First-principles data

According to HSE06, a Zr atom (bonded to 6 O at 2.08 to 2.23 Å and 1 Cl at 2.52 Å; bonded to the added Cl; 1.5 Å into the orthorhombic Hf0.5Zr0.5O2 from the interface) at an O vacancy with added Cl (charge -1; 0.1 Å into the amorphous SiO2 from the interface) in a stack of layer of (100)-oriented o-Hf0.5Zr0.5O2 with an amorphous SiO2 underlayer (remark: one small model of the interface; the alloy is an ordered stand-in; includes a wider rearrangement of the stack; atoms move off their sites) has a Zr IAO charge (ground state) of 1.57 e.